First-principles data

* SnHfMg14 (space group Amm2, No. 38): DFT-PBE density of states within about 0.4 eV of the Fermi energy 0.488 states/eV per atom